First-principles data

r2SCAN meta-GGA gives CaPt4Ga6 in P-6m2 an average volume per atom of 17.0 Å^3/atom.